{"compound": "InGaZnO4 (amorphous, quench rate = 270 K/ps)", "system": "O atom (bonded to 2 In and 2 Zn at 1.91 to 2.31 Å), quenched structure 7, no defects", "method": "HSE06 on r²SCAN geometries", "remark": "such values missed their lab check; a learned potential made the glass", "¹⁷O NMR quadrupolar coupling parameter C_Q [MHz]": -3.54}